First-principles data

r²SCAN with half a core hole predicts that an O atom (neighbours Ga at 1.78 Å (which has 4 O), Zn at 2.03 Å (4 O), In at 2.07 Å (4 O)) in low-density amorphous InGaZnO₄ (4.75 g/cm³) (sample 3, generated by quenching, no defect introduced, smeared by 1 eV, energy axis anchored to the peak position measured for ZnO) (remark: such values missed their lab check; a learned potential made the glass) has an oxygen K-edge XAS onset (0.25 Mb cross-section threshold) of 531.79 eV, an O K-edge absorption centroid position in the 528–548 eV window of 539.01 eV, an O K-edge XAS peak position (1st of 4 peaks) of 533.7 eV, an energy of the 2nd of 4 maxima in the oxygen K-edge X-ray absorption spectrum of 536.1 eV, an O K-edge XANES peak position (peak 3 of 4) of 537.5 eV and a 4th peak energy in O K-XANES (of 4 peaks) of 544.2 eV.